Calculated properties

cubic TiC (space group Fm$\bar{3}$m), Bi dissolved, chemical-potential range limited by precipitation of the pure elements or by vacancies forming spontaneously, without other compounds as competing phases by RPBE on r2SCAN geometries (remark: the same calculation in r2SCAN missed its lab check) → equilibrium activation energy for diffusion by the C vacancy mechanism, relative to its most stable site (Ti-rich limit) 2.72 eV, equilibrium activation energy for diffusion by the C vacancy mechanism, relative to its most stable site (C-rich limit) 3.62 eV
MoC (space group P-6m2), dissolved Os, rich limits set by the pure elements or spontaneous vacancies, ignoring other compounds by PBEsol on r2SCAN geometries (remark: the same calculation in r2SCAN missed its lab check; this route is in doubt) → equilibrium activation energy for diffusion by the C vacancy mechanism, relative to its most stable site (Mo-rich limit) 9.78 eV, equilibrium activation energy for diffusion by the C vacancy mechanism, relative to its most stable site (C-rich limit) 11.13 eV